DFT results

According to DFT (r2SCAN), an ordered alloy with Ga on 1 of 16 Si sites in Si (Fd-3m) (neutral Si15Ga cell of symmetry F-43m, in shear on (111) along [11-2], other stresses relaxed) has a strain along the plane normal under 21% shear of -0.3 %, a strain along the plane normal under 24.5% shear of -0.4 %, a strain along the plane normal under 28% shear of -0.5 %, a strain along the plane normal under 31.5% shear of -0.7 %, a strain along the plane normal under 35% shear of -1.1 % and a strain along the plane normal under 38.5% shear of -1.5 %.
According to DFT (r2SCAN), gallium nitride (No. 186) (wurtzite phase, under pure shear stress on the (11-20) plane in the [0001] direction) has a strain along the plane normal under 1.4% shear of 0.0 %, a strain along the plane normal under 3.5% shear of -0.1 %, a strain along the plane normal under 7% shear of -0.2 %, a strain along the plane normal under 10.5% shear of -0.5 %, a strain along the plane normal under 14% shear of -0.9 % and a strain along the plane normal under 17.5% shear of -1.4 %.
At the DFT (r2SCAN) level, boron nitride (No. 216) (fully relaxed (111)[1-10] shear deformation) shows a strain along the plane normal under 1.4% shear of 0.0 %, a strain along the plane normal under 3.5% shear of 0.0 %, a strain along the plane normal under 7% shear of 0.2 %, a strain along the plane normal under 10.5% shear of 0.4 %, a strain along the plane normal under 14% shear of 0.7 % and a strain along the plane normal under 17.5% shear of 1.0 %.
At the DFT (r2SCAN) level, SiC (P63mc) (4H polytype, in biaxial tension in (0001), equal strains in the plane, free along its normal) shows an out-of-plane strain at 24% biaxial strain of -2.3 % and an out-of-plane strain at 26% biaxial strain of -2.5 %.